{"compound": "OH/H-terminated Ge(100)-(2×1) (one of each per dimer, all OH on the same side of the dimer row)", "system": "surface Ge atom (bonded to H and 2 Ge, and to N of the adsorbate; 1.7 Å below the adsorbate-free surface's top heavy atom) beside reacted NF3 (split into F2N (on Ge) and F (on Ge)), at a coverage of 0.78/nm²", "method": "r2SCAN on r2SCAN+rVV10 geometries", "remark": "other products may be lower", "ground-state Bader charge of Ge [e]": 0.72, "Bader atomic charge q(Ge) in the core-hole final state, hole charge counted [e]": 0.57}
{"compound": "RuTi", "space_group": "Pm-3m, No. 221", "system": "Ge diffusion via vacancies, substitutional on the Ru site, paired with V_Ru", "method": "r²SCAN", "Bader charge on Ge in the most stable configuration [e]": -1.27, "Ge magnetic moment in the lowest-energy configuration [μ_B]": 0, "defect-induced volume change upon relaxation, lowest-energy state [Å^3]": -1.6, "shortest Ge-Ti distance in the lowest-energy state [Å]": 2.68, "shortest Ge-Ru distance in the lowest-energy state [Å]": 3.03}